Computed values

## single Zn atom on free-standing 1H-MoS2 monolayer with a double O_S substitution at one S column
rev-vdW-DF2 on r²SCAN+rVV10 geometries results
remark: not checked against measurements
barrier to pass through the sheet from where it lands: 5.34 eV

## single F atom on suspended graphene containing a 21.8° pentagon-heptagon tilt grain boundary
RPBE-D3(0) on r²SCAN+rVV10 geometries results
remark: r2SCAN+rVV10 missed the one such barrier measured; bonds of the sheet break open; the atom probably desorbs more easily than it passes; partly strain, at r2SCAN+rVV10's lattice constant
barrier to pass through the sheet from where it lands: 5.25 eV

## lone N atom on free-standing graphene with a 90°-rotated C-C bond (Stone-Wales defect)
HSE06-D3(BJ) on r²SCAN+rVV10 geometries results
remark: r2SCAN+rVV10 missed the one such barrier measured; bonds of the sheet break open; a trap on the path costs more to leave; only between two bound sites, not for getting free; leaving the opening costs more; partly strain, at r2SCAN+rVV10's lattice constant
barrier to pass through the sheet from where it lands: 1.38 eV

## isolated Nb atom on substrate-free 1H-WSe2 single layer with a same-side Se vacancy pair on nearest-neighbour sites of the upper face
RPBE on r²SCAN+rVV10 geometries results
remark: not checked against measurements; the top is a crossing of two electronic states; from below, a trap on the path costs more to leave; leaving the opening costs more; this method shows no barrier at that structure
barrier to pass through the sheet from where it lands (from below): -0.01 eV

## single Nb atom on freestanding 1T-PtS2 monolayer with two S vacancies at nearest sites on opposite faces
rev-vdW-DF2 on r²SCAN+rVV10 geometries results
remark: not checked against measurements; may not be converged; the empty opening is metastable; a trap on the path costs more to leave
barrier to pass through the sheet from where it lands: 0.42 eV